First-principles data

Calculations on a free-standing (111) slab of polar orthorhombic (Pca21) HfO$_2$ with 2 cation layers (polarization along c, 1 OH⁻ adsorbed on the positive surface and 1 H⁺ on the negative surface per 45 Å² cell) with r2SCAN+rVV10 (remark: not checked against measurements) yield a polar displacement at the film centre normalised to bulk, projected on the bulk polarisation direction of 89 %, a magnitude of the lateral cation–anion polar displacement at the film's mid-thickness of 0.190 Å and a surface-normal component of the polar displacement at mid-thickness (cations vs. anions, toward the positive face) of 0.178 Å.

Calculations on the gas-phase dissociative ionization e⁻ + AlH(tBu) → AlH⁺ + tBu + 2 e⁻ with B2GP-PLYP-D3(BJ)//ωB97X-D3(BJ) (remark: not checked against measurements) yield a thermochemical threshold at 0 K of 9.54 eV.